An In atom (bonded to 5 O; 2.64 Å from the defect) at interstitial H (charge +1; as a hydroxyl; nearest metals In at 2.5 Å, In at 2.6 Å, In at 2.7 Å, In at 2.7 Å and Ga at 3.2 Å) in amorphous In-Ga oxide (In:Ga = 2:1) was studied in r²SCAN (remark: such values missed their lab check, which had only other elements; a learned potential made the glass), where its quadrupole coupling C_Q of ¹¹⁵In equals 128 MHz and its field-gradient asymmetry η equals 0.80. Within LAK on r2SCAN geometries, an In atom (bonded to 6 O; 3.75 Å from the defect) at an O vacancy holding one H (charge +1; as H on metal; the missing O was bonded to 2 In and 2 Zn; nearest metals Zn at 1.9 Å, In at 2.1 Å, Zn at 2.6 Å, In at 3.0 Å and In at 3.6 Å) in a-InZnO (In:Zn = 1:1) (remark: such values missed their lab check, which had only other elements; a learned potential made the glass) is found to have a quadrupole coupling C_Q of ¹¹⁵In of 148 MHz. Within r²SCAN, an In atom (bonded to 5 O; to 6 O without the defect; 3.01 Å from the defect) at an O vacancy (charge 0; the missing O was bonded to 2 In and 1 Zn; nearest metals Zn at 1.7 Å, In at 2.1 Å, In at 2.5 Å, Zn at 2.7 Å and In at 3.0 Å) in a-InZnO (In:Zn = 5:1) (remark: such values missed their lab check, which had only other elements; a learned potential made the glass; it may ionize in a larger cell) is found to have a quadrupole coupling C_Q of ¹¹⁵In of 177 MHz and a field-gradient asymmetry η of 0.27. Within LAK on r2SCAN geometries, an In atom (bonded to 5 O; to 6 O without the defect; 2.81 Å from the defect) at an O vacancy holding two H (charge +2; as one H on metal and a hydroxyl; the missing O was bonded to 3 In and 1 Ga; nearest metals Ga at 1.8 Å, In at 2.2 Å, In at 2.5 Å, In at 2.8 Å and In at 3.6 Å) in a-InGaZnO (In:Ga:Zn = 10:1:1) (remark: such values missed their lab check, which had only other elements; a learned potential made the glass; includes a lasting rearrangement of the glass) is found to have a quadrupole coupling C_Q of ¹¹⁵In of 261 MHz. Within LAK on r2SCAN geometries, an In atom (bonded to 6 O; 3.35 Å from the defect) at interstitial H (charge -1; as H on metal; nearest metals Zn at 1.9 Å, In at 1.9 Å, In at 2.1 Å, In at 3.1 Å and In at 3.2 Å) in a-InGaZnO (In:Ga:Zn = 3:1:1) (remark: such values missed their lab check, which had only other elements; a learned potential made the glass; usually not the lowest form at this charge; includes a lasting rearrangement of the glass; the sign means little, as η is near 1) is found to have a quadrupole coupling C_Q of ¹¹⁵In of 152 MHz. Within LAK on r2SCAN geometries, an In atom (bonded to 6 O; 3.41 Å from the defect) at interstitial H (charge +1; as a hydroxyl; nearest metals Ga at 2.4 Å, Ga at 2.5 Å, Ga at 2.9 Å, Ga at 2.9 Å and In at 3.4 Å) in a-InGaZnO (In:Ga:Zn = 2:3:1) (remark: such values missed their lab check, which had only other elements; a learned potential made the glass) is found to have a quadrupole coupling C_Q of ¹¹⁵In of 149 MHz. Within r²SCAN, an In atom (bonded to 6 O; to 5 O without the defect; 3.66 Å from the defect) at an O vacancy (charge 0; the missing O was bonded to 4 Zn; nearest metals Zn at 1.5 Å, Zn at 1.6 Å, Zn at 1.7 Å, Zn at 2.9 Å and Zn at 3.2 Å) in a-InGaZnO (In:Ga:Zn = 5:1:6) (remark: such values missed their lab check, which had only other elements; a learned potential made the glass) is found to have a quadrupole coupling C_Q of ¹¹⁵In of 285 MHz and a field-gradient asymmetry η of 0.64. An In atom (with a share of the trapped electrons; neighbours O at 2.14, 2.19, 2.24 and 2.38 Å; nearest metal Zn at 2.84 Å; 1.81 Å from the defect) at an O vacancy holding one H (charge -1; as H on metal; the missing O was bonded to 2 In and 2 Zn; nearest metals Zn at 1.8 Å, In at 1.8 Å, Zn at 2.3 Å, In at 2.3 Å and Zn at 3.3 Å) in amorphous In-Zn oxide (In:Zn = 2:1) was studied in r²SCAN (remark: such values missed their lab check, which had only other elements; a learned potential made the glass; the structure isn't a minimum in HSE06; it may ionize in a larger cell; metals trap two of the electrons, and in HSE06 such forms are almost never as stable as charge +1), where its quadrupole coupling C_Q of ¹¹⁵In equals 282 MHz and its field-gradient asymmetry η equals 0.43. An In atom (bonded to 6 O; 3.70 Å from the defect) at an O vacancy with one H 4.2 Å away (charge -1; as H on metal; the missing O was bonded to 1 In and 2 Ga; the metals nearest to the vacant site are Zn at 1.7 Å, In at 1.8 Å, In at 2.3 Å, In at 2.4 Å and Ga at 3.5 Å) in amorphous In-Ga-Zn oxide (In:Ga:Zn = 4:1:1) was studied in r²SCAN (remark: such values missed their lab check, which had only other elements; a learned potential made the glass; metals trap two of the electrons, and in HSE06 such forms are almost never as stable as charge +1), where its quadrupole coupling C_Q of ¹¹⁵In equals -160 MHz and its field-gradient asymmetry η equals 0.45. Within r²SCAN, an In atom (bonded to 5 O at 2.05 to 2.29 Å) in a-InGaZnO (In:Ga:Zn = 2:1:2) (sample 5, generated by quenching, no defect introduced) (remark: such values missed their lab check, which had only other elements; a learned potential made the glass) is found to have a quadrupole coupling C_Q of ¹¹⁵In of 225 MHz and a field-gradient asymmetry η of 0.17. Within LAK on r2SCAN geometries, an In atom (bonded to 5 O; to 6 O without the defect; 2.31 Å from the defect) at an O vacancy holding one H (charge +1; as H on metal; the missing O was bonded to 1 In and 2 Ga; nearest metals Ga at 1.9 Å, In at 2.3 Å, Ga at 2.8 Å, In at 3.5 Å and In at 3.6 Å) in a-InGaO (In:Ga = 1:1) (remark: such values missed their lab check, which had only other elements; a learned potential made the glass) is found to have a quadrupole coupling C_Q of ¹¹⁵In of 353 MHz. Within r²SCAN, an In atom (with a share of the trapped electrons; neighbours O at 2.14, 2.19, 2.24 and 2.25 Å; nearest metal In at 2.91 Å; 2.26 Å from the defect) at an O vacancy holding one H (charge -1; as H on metal; the missing O was bonded to 2 In and 2 Zn; nearest metals Zn at 1.7 Å, Zn at 2.0 Å, In at 2.3 Å, In at 2.4 Å and Ga at 3.5 Å) in a-InGaZnO (In:Ga:Zn = 5:1:3) (remark: such values missed their lab check, which had only other elements; a learned potential made the glass; it may ionize in a larger cell; metals trap two of the electrons, and in HSE06 such forms are almost never as stable as charge +1) is found to have a quadrupole coupling C_Q of ¹¹⁵In of -202 MHz and a field-gradient asymmetry η of 0.86.